Simulation summary

- H interstitial defect in a low-density amorphous InGaZnO4 network (5.24 g cm⁻³), sample #2, 168 atoms: HISS + transition-state theory with r²SCAN prefactors (remark: a learned potential made the glass; the activation energy is too high, to judge by measurements) activation energy of the defect diffusion coefficient, charge +1, 100–400 °C 1.07 eV, log10 of the diffusion pre-exponential factor D_0 in cm²/s, charge state +1, 100 to 400 °C -2.5